First-principles data

| Compound | Space group | Case | Theory | Result |
|---|---|---|---|---|
| Mn2NiAuSb2 | R3m, rhombohedral | -1% (0001) biaxial strain | DFT (PBE) | net magnetization 1.5 μ_B/atom |
| Ba2TiSnO6 | P4/mmm, tetragonal | +1.5% (110) biaxial strain | DFT (PBEsol) | atomic volume 14 Å³/atom |
| In2Sc3N5 | R-3m, rhombohedral | - | PET-OMAD-S (machine-learned potential) | E_f -1.2 eV per atom |
| W2Si3 | Fmmm, orthorhombic | - | DFT (PBE) | E_f 0.3 eV per atom |